Calculated properties

Cs8Au4HCl3 [R-3m] by r²SCAN+rVV10 → calculated E_gap with SO coupling 2.39 eV